Simulation summary

compound	case	method	remark	result
Si dangling bond (backed by one Ge, one O and one Si) with added Cl near the interface of SiO2 on Si0.5Ge0.5(001) strained to Si	z = 0.7 Å into Si$_{0.5}$Ge$_{0.5}$, with z = 0 at interface 2	HSE06	one site in one model; the site was built around H, so may be tight; a lower structure may be missing; not checked against measurements	detachment energy of chlorine as a free atom, with the charge state staying at 0 2.63 eV; binding energy of Cl in the p-type limit (E$_{F}$ at the Si$_{0.5}$Ge$_{0.5}$ VBM, free-atom reference, positive if bound) 2.52 eV; energy released on binding a free Cl atom with the Fermi level in the middle of the Si$_{0.5}$Ge$_{0.5}$ band gap 2.63 eV; chlorine binding energy referenced to the isolated atom in the n-type limit (Fermi energy at the CBM of Si$_{0.5}$Ge$_{0.5}$, positive if favorable) 2.63 eV
an O vacancy with added Cl near the interface of SiO2 on the polar faces of GaN	0.7 Å into the amorphous SiO2 from interface 1, the Ga face, (0001), of GaN against SiO2	HISS	one site in one model; not checked against measurements	detachment energy of chlorine as a free atom, with the charge state staying at +1 4.61 eV; detachment energy of chlorine as a free atom, with the charge state staying at 0 3.05 eV; binding energy of Cl in the p-type limit (E$_{F}$ at the GaN VBM, free-atom reference, positive if bound) 2.10 eV; energy released on binding a free Cl atom with the Fermi level in the middle of the GaN band gap 4.13 eV